Relaxed structures from a DFT study of these cases:
- Mo in place of one N atom in the top plane of the N-terminated ε-TaN(10-11) surface
- Mo in place of one N atom 0.8 Å below the N-terminated ε-TaN(10-11) surface
- Mo in place of one N atom 4.8 Å below the N-terminated ε-TaN(10-11) surface

They can include metastable forms, forms that only their symmetry keeps from distorting, and reference structures, such as a clean host or a free molecule. Many lattices were held, and may come from another functional. Learned potentials proposed many of the starting structures, and made any amorphous part.

A slab (1 Mo, 44 N and 45 Ta atoms), relaxed in rev-vdW-DF2 with the first 33 atoms held:
90
Lattice="9.488 0 0 -3.4012 8.8574 0 0 0 25.2" pbc="T T F"
N 0.359 2.33 5.5
N 5.551 5.282 5.5
N 1.255 8.235 5.5
Ta 6.535 0.306 6.053
Ta 2.239 3.258 6.053
Ta -2.057 6.211 6.053
Ta 0.359 0.523 6.462
N 7.238 2.316 6.462
Ta 5.551 3.475 6.462
N 2.942 5.268 6.462
Ta 1.254 6.428 6.462
N -1.355 8.221 6.462
Ta 3.671 0.74 6.87
Ta -0.625 3.692 6.87
Ta 4.566 6.645 6.87
N 3.864 2.828 7.423
N -0.433 5.78 7.423
N 4.759 8.732 7.423
N 5.551 0.68 7.949
N 1.254 3.633 7.949
N 6.446 6.585 7.949
Ta 7.431 1.608 8.502
Ta 3.134 4.561 8.502
Ta -1.162 7.513 8.502
N 2.942 0.666 8.91
Ta 1.254 1.825 8.91
N -1.355 3.619 8.91
Ta 6.446 4.778 8.91
N 3.837 6.571 8.91
Ta 2.15 7.73 8.91
Ta 4.566 2.043 9.318
Ta 0.27 4.995 9.318
Ta 5.462 7.948 9.318
N -0.431 1.182 9.872
N 4.763 4.13 9.878
N 0.467 7.082 9.88
N 6.446 1.982 10.405
N 2.147 4.929 10.408
N -2.143 7.884 10.4
Ta 4.026 5.863 10.947
Ta 8.329 2.92 10.958
Ta -0.261 8.821 10.95
Ta 6.443 0.176 11.356
N 3.841 1.975 11.368
Ta 2.152 3.126 11.369
N -0.456 4.921 11.381
Ta -2.138 6.082 11.363
N 4.727 7.877 11.354
Ta 0.278 0.402 11.755
Ta 5.47 3.355 11.78
Ta 1.163 6.294 11.784
N 0.469 2.488 12.332
N 5.663 5.439 12.32
N 1.362 8.387 12.326
N 2.16 0.336 12.846
N 7.349 3.298 12.865
N 3.039 6.221 12.855
Ta 4.046 1.272 13.414
Ta 4.919 7.161 13.382
Ta -0.26 4.21 13.453
N 9.027 0.324 13.739
Ta 7.359 1.481 13.798
N 4.751 3.287 13.817
Ta 3.042 4.414 13.831
N 0.439 6.206 13.836
Ta -1.238 7.384 13.811
Ta 1.178 1.673 14.235
Ta 2.057 7.589 14.231
Ta 6.368 4.677 14.252
N 6.526 6.763 14.732
N 5.668 0.834 14.756
N 1.35 3.752 14.802
N 3.077 1.611 15.283
N 3.907 7.477 15.279
N -1.249 4.556 15.37
Ta 5.76 8.524 15.787
Ta 4.989 2.655 15.886
Ta 0.669 5.576 15.939
Ta 8.207 2.678 16.245
Ta 3.865 5.637 16.25
Ta -0.36 8.621 16.218
N 5.639 4.676 16.304
N 1.408 7.54 16.333
N 0.467 1.583 16.352
Ta 6.366 0.127 16.551
Ta 2.131 2.987 16.612
Ta -2.241 6.169 16.561
N 6.538 2.052 17.121
N 2.238 4.914 17.152
Mo 1.125 0.079 17.803

A slab (1 Mo, 44 N and 45 Ta atoms), relaxed in rev-vdW-DF2 with the first 33 atoms held:
90
Lattice="9.488 0 0 -3.4012 8.8574 0 0 0 25.2" pbc="T T F"
N 0.359 2.33 5.5
N 5.551 5.282 5.5
N 1.255 8.235 5.5
Ta 6.535 0.306 6.053
Ta 2.239 3.258 6.053
Ta -2.057 6.211 6.053
Ta 0.359 0.523 6.462
N 7.238 2.316 6.462
Ta 5.551 3.475 6.462
N 2.942 5.268 6.462
Ta 1.254 6.428 6.462
N -1.355 8.221 6.462
Ta 3.671 0.74 6.87
Ta -0.625 3.692 6.87
Ta 4.566 6.645 6.87
N 3.864 2.828 7.423
N -0.433 5.78 7.423
N 4.759 8.732 7.423
N 5.551 0.68 7.949
N 1.254 3.633 7.949
N 6.446 6.585 7.949
Ta 7.431 1.608 8.502
Ta 3.134 4.561 8.502
Ta -1.162 7.513 8.502
N 2.942 0.666 8.91
Ta 1.254 1.825 8.91
N -1.355 3.619 8.91
Ta 6.446 4.778 8.91
N 3.837 6.571 8.91
Ta 2.15 7.73 8.91
Ta 4.566 2.043 9.318
Ta 0.27 4.995 9.318
Ta 5.462 7.948 9.318
N -0.43 1.178 9.879
N 4.764 4.133 9.879
N 0.467 7.082 9.874
N 6.447 1.983 10.403
N 2.153 4.933 10.404
N -2.152 7.88 10.408
Ta 8.327 2.919 10.95
Ta -0.269 8.815 10.944
Ta 4.038 5.87 10.961
Ta 6.457 0.177 11.355
N 3.836 1.968 11.355
Ta 2.153 3.128 11.355
N -0.46 4.932 11.361
Ta -2.153 6.077 11.371
N 4.735 7.874 11.383
Ta 0.263 0.394 11.78
Ta 5.47 3.35 11.775
Ta 1.179 6.307 11.772
N 0.466 2.488 12.315
N 5.657 5.434 12.347
N 1.372 8.388 12.312
N 2.137 0.325 12.842
N 7.35 3.299 12.853
N 3.062 6.238 12.863
Ta 4.016 1.241 13.384
Ta -0.252 4.232 13.404
Ta 4.943 7.162 13.462
N 9.025 0.32 13.834
Ta 7.344 1.489 13.811
N 4.739 3.235 13.773
Ta 3.076 4.42 13.804
N 0.453 6.244 13.794
Ta -1.247 7.381 13.813
Ta 1.136 1.708 14.225
Ta 2.084 7.606 14.231
Ta 6.355 4.627 14.288
N 5.644 0.807 14.714
N 1.37 3.798 14.736
N 6.545 6.725 14.809
N 2.989 1.584 15.261
N -1.201 4.608 15.252
N 3.973 7.521 15.387
Ta 4.857 2.567 15.799
Ta 0.712 5.623 15.87
Ta 5.869 8.586 15.935
Ta 8.108 2.796 16.233
Ta 3.896 5.591 16.245
Ta -0.402 8.618 16.215
N 0.409 1.751 16.282
N 1.364 7.602 16.289
Ta 2.073 3.098 16.537
Ta 6.337 0.224 16.558
Ta -2.079 6.034 16.584
N 2.227 5.001 17.123
N -2.051 7.999 17.137
N 6.416 2.153 17.216
Mo 5.821 4.215 17.478

A slab (1 Mo, 44 N and 45 Ta atoms), relaxed in rev-vdW-DF2 with the first 33 atoms held:
90
Lattice="9.488 0 0 -3.4012 8.8574 0 0 0 25.2" pbc="T T F"
N 0.359 2.33 5.5
N 5.551 5.282 5.5
N 1.255 8.235 5.5
Ta 6.535 0.306 6.053
Ta 2.239 3.258 6.053
Ta -2.057 6.211 6.053
Ta 0.359 0.523 6.462
N 7.238 2.316 6.462
Ta 5.551 3.475 6.462
N 2.942 5.268 6.462
Ta 1.254 6.428 6.462
N -1.355 8.221 6.462
Ta 3.671 0.74 6.87
Ta -0.625 3.692 6.87
Ta 4.566 6.645 6.87
N 3.864 2.828 7.423
N -0.433 5.78 7.423
N 4.759 8.732 7.423
N 5.551 0.68 7.949
N 1.254 3.633 7.949
N 6.446 6.585 7.949
Ta 7.431 1.608 8.502
Ta 3.134 4.561 8.502
Ta -1.162 7.513 8.502
N 2.942 0.666 8.91
Ta 1.254 1.825 8.91
N -1.355 3.619 8.91
Ta 6.446 4.778 8.91
N 3.837 6.571 8.91
Ta 2.15 7.73 8.91
Ta 4.566 2.043 9.318
Ta 0.27 4.995 9.318
Ta 5.462 7.948 9.318
N -0.426 1.178 9.88
N 4.76 4.129 9.873
N 0.467 7.087 9.875
N 6.45 1.976 10.401
N 2.146 4.937 10.405
N -2.146 7.883 10.411
Ta 4.029 5.867 10.944
Ta 8.335 2.915 10.951
Ta -0.267 8.821 10.956
Ta 6.463 0.173 11.356
N 3.833 1.971 11.365
Ta 2.151 3.132 11.36
N -0.464 4.935 11.368
Ta -2.157 6.083 11.383
N 4.744 7.873 11.365
Ta 0.284 0.393 11.785
Ta 5.462 3.341 11.766
Ta 1.158 6.313 11.775
N 0.473 2.494 12.333
N 5.632 5.408 12.29
N 1.368 8.406 12.308
N 7.361 3.282 12.836
N 3.046 6.255 12.836
N 2.165 0.326 12.877
Ta 4.037 1.272 13.421
Ta -0.266 4.247 13.415
Ta 4.96 7.147 13.416
N 9.083 0.289 13.836
Ta 7.395 1.479 13.807
N 4.735 3.269 13.803
Ta 3.058 4.45 13.795
N 0.393 6.275 13.816
Ta -1.322 7.382 13.873
Ta 1.173 1.705 14.247
Ta 6.353 4.643 14.18
Ta 2.077 7.629 14.199
N 5.684 0.868 14.739
N 1.364 3.832 14.758
N 3.052 1.62 15.321
N -1.261 4.592 15.281
N 3.972 7.552 15.252
Ta 4.962 2.667 15.881
Ta 0.646 5.635 15.912
Ta 5.839 8.563 15.923
Ta 8.189 2.757 16.234
N 5.629 4.608 16.211
Ta 3.945 5.708 16.178
N 1.383 7.63 16.217
Ta -0.392 8.588 16.229
N 0.448 1.724 16.309
Mo -2.326 6.093 16.371
Ta 6.398 0.159 16.534
Ta 2.098 3.132 16.553
N 6.539 2.049 17.118
N 2.266 5.039 17.103
N -2.186 8.021 17.342
Ta -1.072 6.827 18.309

A slab (1 Mo, 44 N and 45 Ta atoms), relaxed in rev-vdW-DF2 with the first 33 atoms held:
90
Lattice="9.488 0 0 -3.4012 8.8574 0 0 0 25.2" pbc="T T F"
N 0.359 2.33 5.5
N 5.551 5.282 5.5
N 1.255 8.235 5.5
Ta 6.535 0.306 6.053
Ta 2.239 3.258 6.053
Ta -2.057 6.211 6.053
Ta 0.359 0.523 6.462
N 7.238 2.316 6.462
Ta 5.551 3.475 6.462
N 2.942 5.268 6.462
Ta 1.254 6.428 6.462
N -1.355 8.221 6.462
Ta 3.671 0.74 6.87
Ta -0.625 3.692 6.87
Ta 4.566 6.645 6.87
N 3.864 2.828 7.423
N -0.433 5.78 7.423
N 4.759 8.732 7.423
N 5.551 0.68 7.949
N 1.254 3.633 7.949
N 6.446 6.585 7.949
Ta 7.431 1.608 8.502
Ta 3.134 4.561 8.502
Ta -1.162 7.513 8.502
N 2.942 0.666 8.91
Ta 1.254 1.825 8.91
N -1.355 3.619 8.91
Ta 6.446 4.778 8.91
N 3.837 6.571 8.91
Ta 2.15 7.73 8.91
Ta 4.566 2.043 9.318
Ta 0.27 4.995 9.318
Ta 5.462 7.948 9.318
N -0.426 1.179 9.874
N 4.76 4.13 9.876
N 0.467 7.084 9.876
N 6.45 1.976 10.403
N 2.147 4.942 10.407
N -2.144 7.88 10.408
Ta 8.337 2.917 10.948
Ta 4.026 5.872 10.948
Ta -0.265 8.817 10.957
Ta 6.452 0.172 11.363
N 3.843 1.966 11.371
Ta 2.167 3.136 11.362
N -0.466 4.937 11.37
Ta -2.163 6.08 11.381
N 4.738 7.879 11.363
Ta 0.287 0.398 11.766
Ta 5.467 3.341 11.77
Ta 1.156 6.312 11.782
N 0.483 2.504 12.315
N 5.625 5.412 12.3
N 1.364 8.395 12.326
N 7.366 3.278 12.826
N 2.162 0.316 12.875
N 3.04 6.258 12.852
Ta 4.034 1.259 13.43
Ta -0.264 4.241 13.419
Ta 4.955 7.172 13.41
N 9.057 0.328 13.76
Ta 7.366 1.49 13.813
N 4.737 3.256 13.808
Ta 3.072 4.446 13.786
N 0.378 6.274 13.816
Ta -1.364 7.37 13.894
Ta 1.191 1.725 14.222
Ta 6.386 4.639 14.183
Ta 2.045 7.631 14.241
N 1.393 3.849 14.74
N 5.667 0.845 14.785
N 3.967 7.561 15.232
N 3.053 1.572 15.328
N -1.224 4.586 15.315
Ta 5.827 8.681 15.833
Ta 4.967 2.644 15.88
Ta 0.692 5.638 15.893
Ta 8.182 2.757 16.232
N 5.673 4.573 16.193
N 0.474 1.778 16.281
Ta 4.043 5.751 16.276
Mo -2.282 6.119 16.322
N 1.266 7.647 16.271
Ta -0.536 8.583 16.273
Ta 6.475 0.095 16.599
Ta 2.125 3.162 16.558
N 6.541 2.019 17.122
N 2.282 5.05 17.095
N -2.236 8.023 17.376
Ta 5.58 7.333 18.13

A slab (1 Mo, 44 N and 45 Ta atoms), relaxed in rev-vdW-DF2 with the first 33 atoms held:
90
Lattice="9.488 0 0 -3.4012 8.8574 0 0 0 25.2" pbc="T T F"
N 0.359 2.33 5.5
N 5.551 5.282 5.5
N 1.255 8.235 5.5
Ta 6.535 0.306 6.053
Ta 2.239 3.258 6.053
Ta -2.057 6.211 6.053
Ta 0.359 0.523 6.462
N 7.238 2.316 6.462
Ta 5.551 3.475 6.462
N 2.942 5.268 6.462
Ta 1.254 6.428 6.462
N -1.355 8.221 6.462
Ta 3.671 0.74 6.87
Ta -0.625 3.692 6.87
Ta 4.566 6.645 6.87
N 3.864 2.828 7.423
N -0.433 5.78 7.423
N 4.759 8.732 7.423
N 5.551 0.68 7.949
N 1.254 3.633 7.949
N 6.446 6.585 7.949
Ta 7.431 1.608 8.502
Ta 3.134 4.561 8.502
Ta -1.162 7.513 8.502
N 2.942 0.666 8.91
Ta 1.254 1.825 8.91
N -1.355 3.619 8.91
Ta 6.446 4.778 8.91
N 3.837 6.571 8.91
Ta 2.15 7.73 8.91
Ta 4.566 2.043 9.318
Ta 0.27 4.995 9.318
Ta 5.462 7.948 9.318
N -0.427 1.177 9.879
N 4.761 4.13 9.875
N 0.467 7.086 9.876
N 6.451 1.977 10.402
N 2.145 4.939 10.408
N -2.143 7.882 10.407
Ta 8.333 2.918 10.95
Ta 4.029 5.868 10.948
Ta -0.262 8.822 10.952
Ta 6.466 0.174 11.359
N 3.835 1.978 11.365
Ta 2.147 3.132 11.36
N -0.463 4.934 11.374
Ta -2.154 6.081 11.38
N 4.748 7.867 11.37
Ta 0.284 0.386 11.771
Ta 5.47 3.349 11.768
Ta 1.155 6.314 11.78
N 0.468 2.486 12.321
N 5.639 5.416 12.299
N 1.369 8.407 12.313
N 7.368 3.27 12.836
N 3.037 6.252 12.847
N 2.16 0.333 12.861
Ta 4.039 1.285 13.416
Ta -0.263 4.226 13.437
Ta 4.941 7.141 13.425
N 9.066 0.277 13.794
Ta 7.394 1.464 13.784
N 4.733 3.286 13.791
Ta 3.044 4.448 13.805
N 0.392 6.273 13.82
Ta -1.326 7.39 13.868
Ta 1.171 1.697 14.219
Ta 6.391 4.643 14.184
Ta 2.044 7.64 14.222
N 5.688 0.876 14.736
N 1.337 3.805 14.797
N 3.069 1.685 15.283
N 3.937 7.527 15.267
N -1.223 4.579 15.372
Mo 5.78 8.627 15.836
Ta 5.006 2.708 15.854
Ta 0.676 5.697 15.878
N 5.672 4.704 16.23
Ta 3.91 5.687 16.181
Ta -0.486 8.723 16.242
Ta 8.282 2.683 16.289
N 1.303 7.702 16.261
Ta -2.314 6.227 16.368
Ta 6.421 0.174 16.517
Ta 2.126 3.104 16.587
N 6.571 2.1 17.086
N 2.231 5.092 17.079
N -2.176 8.03 17.279
N 0.271 2.858 17.642
Ta 0.698 0.983 17.962

A slab (1 Mo, 44 N and 45 Ta atoms), relaxed in rev-vdW-DF2 with the first 33 atoms held:
90
Lattice="9.488 0 0 -3.4012 8.8574 0 0 0 25.2" pbc="T T F"
N 0.359 2.33 5.5
N 5.551 5.282 5.5
N 1.255 8.235 5.5
Ta 6.535 0.306 6.053
Ta 2.239 3.258 6.053
Ta -2.057 6.211 6.053
Ta 0.359 0.523 6.462
N 7.238 2.316 6.462
Ta 5.551 3.475 6.462
N 2.942 5.268 6.462
Ta 1.254 6.428 6.462
N -1.355 8.221 6.462
Ta 3.671 0.74 6.87
Ta -0.625 3.692 6.87
Ta 4.566 6.645 6.87
N 3.864 2.828 7.423
N -0.433 5.78 7.423
N 4.759 8.732 7.423
N 5.551 0.68 7.949
N 1.254 3.633 7.949
N 6.446 6.585 7.949
Ta 7.431 1.608 8.502
Ta 3.134 4.561 8.502
Ta -1.162 7.513 8.502
N 2.942 0.666 8.91
Ta 1.254 1.825 8.91
N -1.355 3.619 8.91
Ta 6.446 4.778 8.91
N 3.837 6.571 8.91
Ta 2.15 7.73 8.91
Ta 4.566 2.043 9.318
Ta 0.27 4.995 9.318
Ta 5.462 7.948 9.318
N -0.424 1.179 9.882
N 4.76 4.126 9.872
N 0.464 7.088 9.874
N 6.455 1.981 10.402
N 2.145 4.927 10.405
N -2.149 7.885 10.414
Ta 4.023 5.864 10.935
Ta 8.343 2.917 10.954
Ta -0.275 8.818 10.962
N 4.734 7.882 11.346
Ta 6.455 0.18 11.353
N 3.833 1.968 11.368
Ta 2.151 3.124 11.375
N -0.457 4.933 11.369
Ta -2.155 6.085 11.379
Ta 0.275 0.392 11.798
Ta 5.475 3.341 11.765
Ta 1.163 6.313 11.766
N 5.623 5.42 12.276
N 1.365 8.406 12.313
N 0.481 2.48 12.372
N 7.37 3.298 12.829
N 3.044 6.248 12.83
N 2.145 0.314 12.909
Ta 4.023 1.264 13.42
Ta -0.231 4.254 13.418
Ta 4.928 7.161 13.367
N 9.051 0.286 13.85
Ta 7.384 1.498 13.821
N 4.769 3.255 13.784
Ta 3.099 4.438 13.801
N 0.427 6.284 13.801
Ta -1.318 7.368 13.889
Ta 6.384 4.694 14.165
Ta 2.078 7.624 14.203
Ta 1.126 1.704 14.328
N 5.681 0.83 14.734
N 1.415 3.845 14.762
N -1.21 4.727 15.242
N 3.043 1.625 15.281
N 3.978 7.5 15.26
Mo 5.974 8.109 15.779
Ta 4.975 2.602 15.853
Ta 0.793 5.673 15.862
Ta 7.964 2.919 16.227
Ta 4.088 5.655 16.173
N 5.822 4.53 16.263
N 1.372 7.652 16.268
Ta -0.44 8.646 16.275
Ta 6.429 0.101 16.527
N 0.346 2.325 16.515
Ta 2.27 3.147 16.584
Ta -2.171 6.005 16.608
N 2.376 5.073 17.092
N 6.492 1.982 17.164
N -1.999 7.839 17.422
Ta 0.528 0.765 17.681

A slab (1 Mo, 44 N and 45 Ta atoms), relaxed in rev-vdW-DF2 with the first 33 atoms held:
90
Lattice="9.488 0 0 -3.4012 8.8574 0 0 0 25.2" pbc="T T F"
N 0.359 2.33 5.5
N 5.551 5.282 5.5
N 1.255 8.235 5.5
Ta 6.535 0.306 6.053
Ta 2.239 3.258 6.053
Ta -2.057 6.211 6.053
Ta 0.359 0.523 6.462
N 7.238 2.316 6.462
Ta 5.551 3.475 6.462
N 2.942 5.268 6.462
Ta 1.254 6.428 6.462
N -1.355 8.221 6.462
Ta 3.671 0.74 6.87
Ta -0.625 3.692 6.87
Ta 4.566 6.645 6.87
N 3.864 2.828 7.423
N -0.433 5.78 7.423
N 4.759 8.732 7.423
N 5.551 0.68 7.949
N 1.254 3.633 7.949
N 6.446 6.585 7.949
Ta 7.431 1.608 8.502
Ta 3.134 4.561 8.502
Ta -1.162 7.513 8.502
N 2.942 0.666 8.91
Ta 1.254 1.825 8.91
N -1.355 3.619 8.91
Ta 6.446 4.778 8.91
N 3.837 6.571 8.91
Ta 2.15 7.73 8.91
Ta 4.566 2.043 9.318
Ta 0.27 4.995 9.318
Ta 5.462 7.948 9.318
N -0.432 1.159 9.894
N 4.749 4.127 9.903
N 0.446 7.107 9.891
N 6.468 1.972 10.421
N 2.13 5.105 10.355
N -2.172 7.881 10.413
Ta -1.111 2.909 11
Ta 2.43 3.218 10.97
Ta 4.011 5.888 10.966
Ta -0.307 8.816 10.982
Ta 6.407 0.176 11.397
N 3.938 1.898 11.376
N -0.514 4.942 11.396
Ta -2.195 6.086 11.391
N 4.666 7.851 11.403
Ta 0.198 0.303 11.838
Ta 5.473 3.315 11.806
Ta 1.091 6.309 11.806
N 5.609 5.41 12.365
N 1.306 8.381 12.365
Mo 1.285 2.58 12.796
N 2.047 0.398 12.916
N 7.299 3.271 12.901
N 2.964 6.205 12.883
Ta 3.959 1.23 13.486
Ta -0.468 4.306 13.529
Ta 4.839 7.099 13.487
N 8.927 0.153 13.935
Ta 7.336 1.449 13.888
N 4.654 3.226 13.86
Ta 2.998 4.41 13.872
N 0.363 6.227 13.87
Ta -1.341 7.379 13.886
Ta 6.249 4.594 14.299
Ta 1.973 7.578 14.277
N 5.602 0.814 14.813
Ta 0.97 1.338 14.763
N 1.276 3.666 14.825
N 6.462 6.663 14.857
N 3.809 7.43 15.362
N 2.987 1.506 15.523
N -1.361 4.481 15.457
Ta 0.577 5.547 15.944
Ta 4.861 2.584 15.974
Ta 5.657 8.362 16.114
Ta 3.792 5.611 16.306
N 1.251 7.532 16.348
Ta 8.078 2.63 16.38
N 5.521 4.557 16.362
Ta -0.539 8.471 16.376
Ta 6.255 0.079 16.636
N 0.343 1.686 16.728
Ta 1.997 3.086 16.707
Ta 7.152 5.943 16.662
N 6.392 1.974 17.229
N 2.128 4.979 17.219
N -2.205 7.817 17.291

A slab (1 Mo, 44 N and 45 Ta atoms), relaxed in rev-vdW-DF2 with the first 33 atoms held:
90
Lattice="9.488 0 0 -3.4012 8.8574 0 0 0 25.2" pbc="T T F"
N 0.359 2.33 5.5
N 5.551 5.282 5.5
N 1.255 8.235 5.5
Ta 6.535 0.306 6.053
Ta 2.239 3.258 6.053
Ta -2.057 6.211 6.053
Ta 0.359 0.523 6.462
N 7.238 2.316 6.462
Ta 5.551 3.475 6.462
N 2.942 5.268 6.462
Ta 1.254 6.428 6.462
N -1.355 8.221 6.462
Ta 3.671 0.74 6.87
Ta -0.625 3.692 6.87
Ta 4.566 6.645 6.87
N 3.864 2.828 7.423
N -0.433 5.78 7.423
N 4.759 8.732 7.423
N 5.551 0.68 7.949
N 1.254 3.633 7.949
N 6.446 6.585 7.949
Ta 7.431 1.608 8.502
Ta 3.134 4.561 8.502
Ta -1.162 7.513 8.502
N 2.942 0.666 8.91
Ta 1.254 1.825 8.91
N -1.355 3.619 8.91
Ta 6.446 4.778 8.91
N 3.837 6.571 8.91
Ta 2.15 7.73 8.91
Ta 4.566 2.043 9.318
Ta 0.27 4.995 9.318
Ta 5.462 7.948 9.318
N -0.442 1.163 9.858
N 4.763 4.139 9.868
N 0.47 7.091 9.884
N 6.45 1.996 10.402
N 2.149 4.918 10.417
N -2.136 7.884 10.386
Ta 8.36 2.91 10.966
Ta 4.023 5.866 10.95
Ta -0.275 8.839 10.964
N 3.807 2.021 11.328
Ta -2.13 6.084 11.349
N 4.724 7.874 11.348
Ta 6.453 0.193 11.355
Ta 2.096 3.118 11.4
N -0.428 4.912 11.365
Ta 0.294 0.381 11.751
Ta 5.475 3.378 11.763
Ta 1.181 6.314 11.784
N 5.658 5.452 12.314
N 1.368 8.403 12.317
N 7.361 3.344 12.819
N 2.142 0.41 12.932
N 3.044 6.247 12.867
Ta 4.127 1.31 13.358
Ta -0.29 4.34 13.439
Ta 4.923 7.184 13.394
N 9.044 0.339 13.736
Ta -1.272 7.347 13.73
Ta 7.392 1.522 13.766
N 4.764 3.277 13.83
Ta 3.033 4.418 13.825
Mo 0.926 2.027 13.878
N 0.455 6.302 13.855
Ta 6.351 4.667 14.237
Ta 2.064 7.653 14.249
N 6.552 6.749 14.737
N 5.682 0.893 14.798
N 1.316 3.913 14.791
N 3.952 7.531 15.226
N -1.248 4.622 15.338
Ta 2.459 0.614 15.424
Ta 5.847 8.58 15.814
Ta 4.953 2.614 15.901
Ta 0.671 5.636 15.932
N 0.612 1.643 16.094
Ta 8.332 2.726 16.167
Ta 3.911 5.716 16.223
N 5.62 4.643 16.281
N 1.529 7.615 16.435
Ta 6.549 0.173 16.549
Ta 2.125 3.125 16.539
Ta -2.193 6.103 16.546
N 3.516 1.416 17.128
N 6.683 2.073 17.082
N -1.986 8.091 17.051
N 2.298 4.999 17.161
Ta -0.023 8.254 17.485
